Calculated properties

Within GGA-PBE, the (111) surface of cubic Ni (nickel) (Fm-3m, #225) (16.2 Å slab) is found to have a near-Fermi-level density of states (DOS, window half-width ≈ 0.2 eV) of 1.770 states/eV per atom, a spin polarization near EF of -80.60 % and a max. atomic spin moment ms of 0.677 μ_B.

rhombohedral Ta2SiS2 (R-3m, #166) was studied in GGA-PBE, where its near-Fermi-level density of states (DOS, window half-width ≈ 0.2 eV) equals 0.336 states/eV per atom.

A thin film exposing the (100) face of LaScTe (film thickness ~9 Å, plane indexed on the ordered lattice, Ta replacing the outermost Sc atoms) was studied in GGA-PBE, where its near-Fermi-level density of states (DOS, window half-width ≈ 0.2 eV) equals 1.046 states/eV per atom.

hexagonal HfN (hafnium(III) nitride) (P63/mmc, #194) was studied in r²SCAN, where its near-Fermi-level density of states (DOS, window half-width ≈ 0.2 eV) equals 0.251 states/eV per atom.

A sheet of Mo2ReS3Se3 (Cm) (2 layers) was studied in PBE+D3(BJ) (remark: doubtful: the cell may not be fully relaxed), where its near-Fermi-level density of states (DOS, window half-width ≈ 0.2 eV) equals 0.497 states/eV per atom.

The (10-10) surface of Mg2PtSi (P63/mmc) (3.7 Å film) was studied in LDA, where its near-Fermi-level density of states (DOS, window half-width ≈ 0.2 eV) equals 0.428 states/eV per atom.

Within r²SCAN, tetragonal CoPtNi (110) (I4mm, #107) (5.6 Å slab) is found to have a near-Fermi-level density of states (DOS, window half-width ≈ 0.2 eV) of 1.000 states/eV per atom, a spin polarization near EF of -68.54 % and a max. atomic spin moment ms of 2.197 μ_B.

Within GGA-PBEsol, orthorhombic RuCuAl2 (110) (Cmme, #67) (8.7 Å slab) is found to have a near-Fermi-level density of states (DOS, window half-width ≈ 0.2 eV) of 0.523 states/eV per atom.

Within GGA-PBEsol, rhombohedral SnGe (0001) (R-3m, #166) (slab thickness 21.5 Å, H-passivated) (remark: doubtful) is found to have a near-Fermi-level density of states (DOS, window half-width ≈ 0.2 eV) of 0.036 states/eV per atom.

Within GGA-PBE, a thin film exposing the (110) face of Li2GaPTe (film thickness ~10 Å, plane indexed on the ordered lattice, Cu replacing the outermost Li atoms) is found to have a near-Fermi-level density of states (DOS, window half-width ≈ 0.2 eV) of 0.289 states/eV per atom.

trigonal SrGaAl2Si (11-20) (P-3m1, #164) (8.4 Å slab) was studied in GGA-PBE, where its near-Fermi-level density of states (DOS, window half-width ≈ 0.2 eV) equals 0.389 states/eV per atom.

The (100) surface of HfTiN (Pmn21) (7.8 Å film) was studied in GGA-PBE, where its near-Fermi-level density of states (DOS, window half-width ≈ 0.2 eV) equals 0.815 states/eV per atom.

Within RPBE, hexagonal HfAl (11-20) (P-6m2, #187) (10.7 Å slab) is found to have a near-Fermi-level density of states (DOS, window half-width ≈ 0.2 eV) of 0.634 states/eV per atom.

Within rev-vdW-DF2, monoclinic NbWS2Te2 (Cm, #8) is found to have a near-Fermi-level density of states (DOS, window half-width ≈ 0.2 eV) of 0.729 states/eV per atom.

A (100) film of Ag3Sn (about 7 Å thick, with Cu for the outermost Ag) was studied in GGA-PBEsol (remark: doubtful), where its near-Fermi-level density of states (DOS, window half-width ≈ 0.2 eV) equals 0.403 states/eV per atom.

A thin film exposing the (110) face of CuAl (about 10 Å thick, with bismuth in place of the outermost aluminum) was studied in PBE+D3, where its near-Fermi-level density of states (DOS, window half-width ≈ 0.2 eV) equals 0.417 states/eV per atom.